r²SCAN run on VI2 (space group Fd-3m, cubic) finished: maximum local moment m_max = 2.71 Bohr magnetons, magnetization = 0.35 T, E(lowest non-FM order) − E(FM) = 0.0 meV per magnetic atom
PBE+U run on zircon-type YCrO4 finished: maximum local moment m_max = 0.81 Bohr magnetons, magnetization = 0.14 T, E(lowest non-FM order) − E(FM) = 4 meV per magnetic atom
r²SCAN run on GdIr4Zn (space group Cmmm, orthorhombic) finished: maximum local moment m_max = 7.02 Bohr magnetons, magnetization = 0.74 T, magnitude of the spin polarization at the Fermi level = 18 %, E(lowest non-FM order) − E(FM) = 2 meV per magnetic atom
r2SCAN+rVV10 run on LaAlCrS4 (space group I-4) finished: maximum local moment m_max = 3.26 Bohr magnetons, magnetization = 0.00 T, E(lowest non-FM order) − E(FM) = -8 meV per magnetic atom